Simulation summary

Ta4Rh (I4/m), (110) surface, 10.1 Å film; MS1; E_vac − E_F 4.0 eV
Mg3TiNi4 (No. 123), (110) facet, film 4.2 angstroms in thickness; DFT-HSE06; E_vac − E_F 3.6 eV